We ran MACE-MPA-0 (machine-learned potential) on LaO₂ [C2/m, no. 12] and found that its cell volume per atom is 16 Å3/atom. When Ca2TaPt4Si3 [P-4m2] is calculated with r²SCAN, the formation enthalpy is -0.9 eV per atom. When PtPd5As [P4/mmm] (-1.5% biaxial strain in the (001) plane) is calculated with TM, the cell volume per atom is 15 Å3/atom. We ran rSCAN on a two-dimensional (2D) nanosheet of BiSb₃SeTe₅ (remark: doubtful) and found that its ionization potential (IP) is 5.3 eV.